{"compound": "free-standing (111) slab of polar orthorhombic (Pca21) ZrO2 with 5 cation layers", "system": "P ∥ c, 1 HF(ads) per face, 46 Å² cell", "method": "r²SCAN+rVV10", "remark": "not checked against measurements; it may have no barrier to the lower form; only metastable", "polar displacement in the film's middle as a share of the bulk's (along the bulk's direction) [%]": 66, "polar displacement of the cations relative to the anions in the film's middle (in-plane magnitude) [Å]": 0.190, "polar displacement of the cations relative to the anions in the film's middle (toward the positive face) [Å]": 0.062}